Q: What does DFT-r2SCAN give for NbZnGa2 in I-4m2?
A: The quadrupole coupling size (Zn) is 9.12 MHz and the highest NQR line (Zn) is 2.74 MHz.

Q: What does r2SCAN+U give for TbMnO4 in I41/amd?
A: The volume is 13.2 Å³/atom.

Task: estimate the DFT-r2SCAN result for AgMg2O6W in P1.
Answer: energy above hull 96 meV/atom, cohesive energy 5.25 eV/atom, density 6.37 g/cm³ and formation energy with spin-orbit coupling -2.117 eV/atom

Q: What does DFT-r2SCAN give for Ta3V8Al in R3m?
A: The mean Bader charge (Ta) is 0.20 e, the mean Bader charge (V) is -0.09 e and the mean Bader charge (Al) is 0.10 e.